crystal & case & functional & remark & log10 of the reaction rate per free site (s⁻¹) from the gas at 1 Torr and 25 °C & log10 of the reaction rate per free site (s⁻¹) from the gas at 1 Torr and 250 °C & log10 of the reaction rate per free site (s⁻¹) from the gas at 1 Torr and 600 °C & log10 of the rate coefficient in s⁻¹ for crossing the activation barrier from the adsorbed state, 25 °C \\
\hline
Si(100)-(2×1) with one OH and one H on each dimer, all OH on the same side of the dimer row & etch step (*Si)2(*SiH)Si(OH) + HCl(g) → (*Si)2SiCl(OH) + *SiH2 (HCl breaking the Si-Si dimer bond), cell area 1.18 nm² & transition-state theory on RPBE//r2SCAN+rVV10 & r2SCAN+rVV10 missed its lab check on barriers & -14.4 & -7.2 & -3.2 & -6.2 \\